With r2SCAN meta-GGA, we obtain for InIr2O6 (P21/m) a maximum local moment m_max of 0.20 μ_B, a magnetisation μ0M of 0.00 T and an energetic preference for ferromagnetism over the lowest-lying alternative ordering of -4 meV per magnetic atom.
Calculations on Ni₂V₄O₉ (Cc, No. 9) with r2SCAN+U (remark: the magnetic order is undecided) yield a maximum local moment m_max of 1.65 μ_B, a magnetisation μ0M of 0.16 T and an energetic preference for ferromagnetism over the lowest-lying alternative ordering of -22 meV per magnetic atom.
With r2SCAN meta-GGA, we obtain for Co₃Sn₂Si (P1, No. 1) a maximum local moment m_max of 0.96 μ_B, a magnetisation μ0M of 0.00 T and an unsigned degree of spin polarisation at EF of 0.00 %.
With r2SCAN+U, we obtain for Lu₇FeW₈O₃₂ (P1, No. 1) a maximum local moment m_max of 3.44 μ_B, a magnetisation μ0M of 0.02 T and an energetic preference for ferromagnetism over the lowest-lying alternative ordering of -9 meV per magnetic atom.
With r2SCAN meta-GGA, we obtain for copper metasilicate (Pmma, No. 51) a maximum local moment m_max of 0.71 μ_B, a magnetisation μ0M of 0.00 T and an energetic preference for ferromagnetism over the lowest-lying alternative ordering of -3 meV per magnetic atom.
With r2SCAN meta-GGA, we obtain for TaNb₇Si₈O₃₂ (I4̄2m, No. 121) (remark: the magnetic order is undecided) a maximum local moment m_max of 0.55 μ_B, a magnetisation μ0M of 0.00 T and an energetic preference for ferromagnetism over the lowest-lying alternative ordering of -11 meV per magnetic atom.
With r2SCAN meta-GGA, we obtain for GdHf₂N₃ (P3̄m1, No. 164) a maximum local moment m_max of 6.93 μ_B, a magnetisation μ0M of 0.00 T, an unsigned degree of spin polarisation at EF of 0.00 % and an energetic preference for ferromagnetism over the lowest-lying alternative ordering of -6 meV per magnetic atom.
With r2SCAN meta-GGA, we obtain for LiPuBi (P6₃/mmc, No. 194) a maximum local moment m_max of 5.53 μ_B, a magnetisation μ0M of 0.92 T, an unsigned degree of spin polarisation at EF of 100 % and an energetic preference for ferromagnetism over the lowest-lying alternative ordering of 22 meV per magnetic atom.
Calculations on GdPt₂In₅Sn₂ (I4/mmm, No. 139) with r2SCAN meta-GGA yield a maximum local moment m_max of 7.15 μ_B, a magnetisation μ0M of 0.00 T, an unsigned degree of spin polarisation at EF of 0.00 % and an energetic preference for ferromagnetism over the lowest-lying alternative ordering of -17 meV per magnetic atom.
With r2SCAN meta-GGA, we obtain for Ho₅Tl₂Ga (I4/mcm, No. 140) (remark: 4f moments left out; the magnetic order is undecided) a maximum local moment m_max of 0.09 μ_B, a magnetisation μ0M of 0.05 T and an unsigned degree of spin polarisation at EF of 48 %.
Calculations on Sr₂Ca₂N₃ (C2/m, No. 12) with r2SCAN meta-GGA yield a maximum local moment m_max of 0.67 μ_B, a magnetisation μ0M of 0.00 T and an energetic preference for ferromagnetism over the lowest-lying alternative ordering of -1.8 meV per magnetic atom.
With r2SCAN+rVV10, we obtain for CdCr2SeS3 (Imm2) a maximum local moment m_max of 2.82 μ_B, a magnetisation μ0M of 0.50 T and an energetic preference for ferromagnetism over the lowest-lying alternative ordering of 7 meV per magnetic atom.